Cr4GaMg (P4/nmm, #129) was studied in LDA+SOC (remark: not the ground state), where its net magnetic moment μ equals 0.00 μB per atom.

TaPtSe3Te (Cm) was studied in r2SCAN+D3(BJ), where its volume equals 23.5 Å^3/atom.

Within DFT (PBEsol), Ni2Ag2Sn3 (Amm2) is found to have a bulk modulus B_0 of 90 GPa.

Within DFT (PBEsol), CsFeH6MgRb (P3m1, #156) is found to have a modulus of rigidity (Hill average) of 12.96 GPa, an E_VRH of 32.44 GPa, an elastic stiffness c11 of 35.58 GPa, an elastic stiffness c12 of 14.29 GPa and an elastic stiffness c13 of -0.50 GPa.